Crystal & System & Functional & Remark & Result \\
\hline
clean (0001) surface of ruthenium & RuO4 adsorbed on a full inhibitor layer of HCOOH (bound by HCOOH → CHO2* + ½ H2; 7.6 per nm²), lateral cell area: 1.57 nm² & optB88-vdW//r2SCAN+rVV10 & not checked against measurements & molecular adsorption energy (negative if bound) -1.23 eV \\
single gas-phase pair of neutral Fe and Sn atoms & lowest state identified, atoms colliding head-on, vs. initial relative kinetic energy & scalar-relativistic LDA & not checked against measurements & distance of closest approach (at 1 eV) 1.795 Å; distance of closest approach (at 3 eV) 1.721 Å; distance of closest approach (at 10 eV) 1.563 Å; distance of closest approach (at 30 eV) 1.352 Å; distance of closest approach (at 100 eV) 1.095 Å; distance of closest approach (at 300 eV) 0.847 Å \\